## ordered GaTe0.5S0.5, freestanding sheet
PBE+D3 results
remark: doubtful
ionization potential (IP): 5.41 eV